Computed values

4H-SiC (space group P6_3mc), C-site F (F_C), 4H polytype, hexagonal (h) C site, neutral, 1 unpaired electron, F relaxed off the site, 1e20 defects/cm³, averaged over directions / HSE06 (partly with r2SCAN force constants) + T-matrix and Boltzmann transport (remark: the same calculation in r2SCAN missed its lab check; leaves out scattering by the defect's spin or reorientation; may not be converged in the phonon mesh; from a small supercell, whose images affect the defect strongly; rough, as a distortion around the defect is nearly unstable) / κph at 300 K for a 20 nm phonon-boundary scattering length 24.1 W/(m K) / κph at 300 K for a 100 nm phonon-boundary scattering length 46.7 W/(m K) / κph at 300 K for a 1000 nm phonon-boundary scattering length 72.7 W/(m K)